DFT results

Formula; Space group; Functional; Remark; Result
CsKLiH3; P21/m; r2SCAN; -; calculated minimum vertical gap between the valence and conduction bands 3.39 eV
YScAg2; Fm-3m; r2SCAN; metallic, and in good metals electrons carry most of the heat; "B/G 2.95; longitudinal acoustic velocity 4.17 km/s; shear sound velocity 2.01 km/s; average acoustic velocity 2.26 km/s; θD 241 K; lower limit of lattice thermal conductivity 0.58 W m-1 K-1"